First-principles data

ferroelectric o-phase (Pca21) Hf0.5Zr0.5O2 (111) layer between two grounded Ru (0001) contacts, 6-cation-layer film, cation-ordered, strained hcp Ru electrodes matching the film, abrupt single domain, cubic fluorite taken as zero polarization, Ta in place of Ru in the top electrode's first plane, the top interface at the head of P | RPBE on r2SCAN+rVV10 geometries (remark: not checked against measurements; the film became distorted at an interface) | n-type barrier-height shift at the top interface compared with the unmodified one: -0.73 eV